DFT results

SrNi5 in Cmcm, (310) surface by r²SCAN → surface energy γ 1.41 J/m²
Nb4Ta2C5 in C2/m by r²SCAN → net spin moment 0.00 μB/atom